Simulation summary

| Formula | Space group | Case | Theory | Remark | Result |
|---|---|---|---|---|---|
| OSG (SiCOH) with a Si-CH₂-Si to Si-O-Si ratio of 1:3 (Si₃₂C₁₆O₄₈H₃₂ cell) | - | reaction Si-O + H2O → Si-OH + H-O of one molecule with one Si-O bond, a single typical 1.63 Å bond between the attacked Si (bound to 2 O, 2 C) and the leaving O (bound to 2 Si, bond angle 145°) | PBE0-D3(BJ) on r2SCAN+rVV10 geometries | barely checked against measurements; the glass is a bond-switching model; probably about 0.2 eV too low, to judge by coupled cluster on molecules | saddle-point energy (isolated molecule + pristine glass taken as zero) 1.50 eV; activation energy E_a from the lowest-energy pre-reaction state at the bond 2.01 eV |
| gas-phase dissociation MoOCl(NEtMe) → MoO(NEtMe) + Cl | - | - | B2GP-PLYP-D3(BJ)//ωB97X-D3(BJ) | not checked against measurements; a ground state's spin is unsure | dissociation energy at 0 K 4.49 eV |
| interstitial C at the (131) twin boundary in C54 TiSi₂ | - | boundary solute density of one atom per 0.73 nm², a, b and c assigned from shortest to longest axis | DFT-PBEsol | not checked against measurements | Rice-Wang change in work of separation per solute atom, solute at its most stable site on either fracture surface (negative if embrittling) 0.12 eV |
| alpha-aluminium oxide | R3̄c | Feᵢ defect, charge +1, spin 3/2, about Ci symmetry, nucleus: Al with 6 O at 1.84 to 1.97 Å, 3.68 Å from the atom with the most spin, mean of 2 alike | DFT-HSE06 | - | integrated spin magnetization in the atom's Voronoi volume 0.002 electrons; PAW-sphere p spin population of the atom 0.001 electrons |
| antipolar orthorhombic (Pbca) ZrO2 with Ba on 3.12% of the cation sites and compensating vacancies on 1.56% of the O sites | - | clamped to the polar phase's (111) plane at -2% biaxial strain, in its own lowest orientation, one quasi-random Zr31BaO63 cell | DFT-PBEsol | not checked against measurements | pseudocubic lattice parameter, shortest axis 5.000 Å; middle pseudocubic lattice parameter 5.073 Å; longest pseudocubic axis 5.230 Å |
| Pt (platinum) | Fm3̄m | Cl–vacancy complex, equilibrium vacancies, 1 bar Cl₂, compound formation excluded | RPBE on rescaled r2SCAN geometries | not checked against measurements; run without spin, though r2SCAN would give the crystal moments | common logarithm of the equilibrium Cl-to-host atom ratio in solid solution at 100 °C -42.1; common logarithm of the equilibrium Cl-to-host atom ratio in solid solution at 400 °C -24.8; common logarithm of the equilibrium Cl-to-host atom ratio in solid solution at 800 °C -16.7 |
| tBuOH adsorbed on amorphous SiO2 with 4.1 OH per nm² | - | adsorbed without dissociation, 0.69/nm² | RPBE-D3//r2SCAN+rVV10 | the same calculation in r2SCAN+rVV10 missed its lab check; one small patch, and a learned potential made the glass; the surface is metastable, as it has a lower form | energy of adsorption, negative when adsorption is favorable -1.12 eV |
| the aqueous equilibrium [Sn(H2O)5]²⁺ + C6H5O7³⁻ ⇌ [Sn(C6H5O7)(H2O)]⁻ + 4 H2O | - | ligand, in any protonation state: citrate | LC-ωPBE-D3(BJ)/SMD//B3LYP-D4 with no outer waters | the same calculation in ωB97M-V/SMD missed its lab check; the method's mean absolute error on like measurements is 8.8 log units | log K for binding at 25 °C 32.2 |
| Pt adatom on free-standing 1H-MoTe₂ monolayer with a Mo monovacancy | - | - | rev-vdW-DF2 on r2SCAN+rVV10 geometries | the same calculation in r2SCAN+rVV10 missed its lab check | E_bind at the most favourable binding site, free-atom reference, positive when bound 7.61 eV; most favorable site energy, adatom on the perfect sheet as reference -4.09 eV |
| gaseous PCl2 | - | name: phosphorus dichloride | ωB97X-D3(BJ) | - | E_ZPE 0.081 eV |
| polar orthorhombic (Pca21) HfO2 with La on 6.25% of the cation sites and Mo on 3.12% of the cation sites | - | stress-free, one quasi-random Hf29La2MoO64 cell, single domain, axis 1 the long one and 3 along the polarization as counted from fluorite | DFT-r2SCAN | not checked against measurements | piezoelectric constant e33 -1.70 C/m2; piezoelectric constant e31 -2.86 C/m2; piezoelectric constant e32 -1.82 C/m2; piezoelectric constant e15 -0.41 C/m2; piezoelectric constant e24 0.55 C/m2 |
| gaseous GeF2Br⁻ | - | singlet, anion of: bromodifluorogermyl radical | ωB97X-D3(BJ) | - | E_ZPE 0.120 eV |
| the reaction CH3CH2CH2C* → CH2CH2CH2C* + H* on Ir(211) | - | - | rev-vdW-DF2 | this method missed its lab check | activation energy from the adsorbed reactant 0.29 eV |
| interstitial Cl in a stack of amorphous SiO2 between Mo(110) electrodes with 1.8 more O per nm² | - | 1.9 Å from the electrode's outer plane at interface 1, 8.9×10¹³ per cm² | LAK | one site in one model; only its sign was checked against measurements | electron Schottky barrier shift (positive if the effective work function rises) 0.04 eV |
| gaseous WBr4⁺ | - | doublet, cation of: tungsten tetrabromide | ωB97X-D3(BJ) | - | E_ZPE 0.103 eV; smallest harmonic wavenumber 41 cm-1; maximum harmonic wavenumber ν̃_max 346 cm-1 |
| amorphous InGaZnO4 of low density (4.75 g/cm³) | - | O atom (bonded to 1 In and 2 Zn; 3.53 Å from the defect) at an O vacancy holding one H (charge -1; as H on metal; the missing O was bonded to 1 In, 1 Ga and 1 Zn; nearest metals In at 1.7 Å, Zn at 1.8 Å, Ga at 2.3 Å, In at 3.7 Å and In at 4.2 Å) | DFT-r2SCAN | such values missed their lab check; a learned potential made the glass; metals trap two of the electrons, and in HSE06 such forms are almost never as stable as charge +1; the sign means little, as η is near 1 | ¹⁷O C_Q 5.13 MHz; asymmetry parameter η of the electric field gradient tensor 0.98 |
| metathesis reaction WCl₆ + AlH(CH₃)₂ → WHCl₅ + Al(CH₃)₂Cl in the gas phase | - | - | PBE0-D3(BJ)//ωB97X-D3(BJ) | not checked against measurements | ΔH_rxn at 298 K -88.3 kJ/mol |
| gaseous Ru(CO)4(NH3) | - | name: amminetetracarbonylruthenium | binary-encounter-Bethe (BEB) theory on Hartree-Fock orbitals with an ωB97M-V threshold | not checked against measurements; Hartree-Fock's electronic state may differ from DFT's | total electron impact ionisation cross-section at 8 eV 0.110 Å²; total electron impact ionisation cross-section at 10 eV 0.844 Å²; total electron impact ionisation cross-section at 12 eV 1.62 Å²; total electron impact ionisation cross-section at 15 eV 2.84 Å²; total electron impact ionisation cross-section at 20 eV 5.50 Å²; total electron impact ionisation cross-section at 30 eV 11.2 Å² |
| dissociation of adsorbed CHNH₂ into adsorbed CNH₂ and an adsorbed H atom on Si-terminated PtSi(011) (axes b < a < c) | - | - | rev-vdW-DF2 | this method missed its lab check | activation energy from the adsorbed reactant 1.65 eV |
| a free-standing (001) film of 8 cation layers cut from monoclinic (P21/c) HfO2 | - | with 2 H2O taken up on each face per 26 Å² cell | one-shot HSE06 on r2SCAN+rVV10 orbitals and geometries | not checked against measurements | relative energy ΔE taking the bulk m-phase (P21/c) and isolated H₂O at 0 K as zero 7.1 meV per cation |
| gaseous MoCl5(NHMe) | - | name: pentachloro(methylamido)molybdenum | PBE0-D3(BJ)//ωB97X-D3(BJ) | not checked against measurements; the ion is at best metastable | first adiabatic ionization energy 8.82 eV |
| dissociation of adsorbed SiBr₃Cl into SiBr₃* and Cl* on Si-terminated Mo₃Si(110) | - | - | harmonic transition-state theory on r2SCAN+rVV10//rev-vdW-DF2 | the same calculation in rev-vdW-DF2 missed its lab check on barriers; DFT didn't follow the whole path | log₁₀ of the forward rate constant k_f (s⁻¹) at 200 °C 9.3; log₁₀ of the forward rate constant k_f (s⁻¹) at 300 °C 9.9; log₁₀ of the forward rate constant k_f (s⁻¹) at 400 °C 10.2; lg(k_rev/s⁻¹) at 300 °C, site-normalised, unit coverages -1.3; log10 of the reactive sticking coefficient at 300 °C -1.7 |
| the gas-phase dissociative ionization e⁻ + SiCl(OH)3 → SiCl(OH)2 + OH⁺ + 2 e⁻ | - | - | ωB97M-V//ωB97X-D3(BJ) | not checked against measurements | thermochemical threshold at 0 K 18.77 eV |
| gaseous ReOF4 | - | name: tetrafluorooxorhenium | ωB97M-V//ωB97X-D3(BJ) | not checked against measurements | VIE 11.07 eV; first adiabatic ionization energy 10.65 eV; EA_v 2.52 eV; EA (adiabatic) 2.94 eV; vertical electron detachment energy of the anion 3.47 eV |
| an O vacancy holding one H in amorphous In-Zn oxide (In:Zn = 1:2) | - | charge -1, with H bonded to Zn at 1.66 Å, In at 2.37 Å, and 2.57 Å from the nearest O | DFT-r2SCAN | a learned potential made the glass; this method's wavenumbers just missed their lab check | highest H vibrational frequency in the harmonic approximation 1436 cm-1; Bader charge of H -0.48 e |
| Ge(100)-(2×1):H,SH (one of each per dimer, SH at the same end of every dimer in a row) | - | band of the Ge-S stretch of SH bonded to Ge (mixed with the motion of the slab's own bonds; 4 modes per cell), lateral cell size 1.3 nm² | rev-vdW-DF2 | - | average bond length for the stretching mode 2.268 Å |
| tetragonal (P42/nmc) ZrO₂ co-doped with 3.12 at.% Lu and 3.12 at.% Nb (cation basis) | - | 0 GPa, Zr₃₀LuNbO₆₄ quasirandom supercell, single configuration | DFT-r2SCAN | not checked against measurements | pseudocubic lattice parameter, shortest axis 5.093 Å; middle pseudocubic lattice parameter 5.096 Å; longest pseudocubic axis 5.230 Å |
| O vacancy near the interface of a Hf₀.₅Zr₀.₅O₂ and SiO₂ bilayer on Si(001), Hf₀.₅Zr₀.₅O₂ outermost | - | 2.6 Å into the amorphous SiO2 from interface 3, the second interface of SiO2 with Hf0.5Zr0.5O2, at a site bonded to 1 Hf + 1 Si | DFT-HSE06 | one site in one model; this method missed its lab check | isotropic hyperfine coupling constant A_iso of the 29Si nucleus with the most spin density, charge state +1 -665.7 MHz |
| AlN (aluminium nitride) | - | Ta_Al defect | DFT-HSE06 | - | distance between Ta and its nearest neighbor N in the +2 charge state 1.93 Å; Ta displacement from the ideal lattice site, charge state +2 0.05 Å; distance between Ta and its nearest neighbor N in the +1 charge state 1.96 Å; Ta displacement from the ideal lattice site, charge state +1 0.18 Å; distance between Ta and its nearest neighbor N in the 0 charge state 2.04 Å; Ta displacement from the ideal lattice site, charge state 0 0.30 Å |
| Si substituting for W at the coincidence interface of tetragonal WSi₂(110) with N-terminated TiN(111) | - | antisite areal density 1/0.71 nm⁻², 4:9 coincidence-site supercell, twisted by 0.2°, with 1.2% and 0.4% strain on TiN | DFT-r2SCAN | this method missed its lab check; an idealized interface, with no sites tried inside the TiN | Rice–Wang ΔW_sep per antisite atom, antisite on the TiN fracture surface (negative = embrittling) -2.33 eV; change in the ideal work of separation per unit area, antisite on the TiN fracture surface -0.53 J/m² |
| the Σ3 (22-1)/(001)[1-10] asymmetric tilt grain boundary in fluorite NiSi2 | - | - | DFT-PBEsol | not checked against measurements | excess energy of the grain boundary per unit area 0.620 J/m² |
| wurtzite ZnO | P63mc | Cu on Zn's site next to Si on Zn's site, charge +1 | DFT-r2SCAN | such values missed their lab check, which had only other elements | defect-induced change in the 2p binding energy of one zinc atom 2.9 Å from the center of the defect (initial-state model, relative to the perfect crystal) 0.53 eV; defect-induced change in the 2p binding energy of one zinc atom 3.5 Å from the center of the defect (initial-state model, relative to the perfect crystal) 0.21 eV; defect-induced change in the 2p binding energy of one zinc atom 3.6 Å from the center of the defect (initial-state model, relative to the perfect crystal) 0.75 eV; defect-induced change in the 2p binding energy of one zinc atom 3.9 Å from the center of the defect (initial-state model, relative to the perfect crystal) 0.72 eV; defect-induced change in the 2p binding energy of one zinc atom 4.0 Å from the center of the defect (initial-state model, relative to the perfect crystal) 0.31 eV; initial-state Zn 2p core-level binding-energy shift relative to the perfect crystal (single atom 4.1 Å from the defect center, lower value of the 2 inequivalent sites at that distance) 0.13 eV |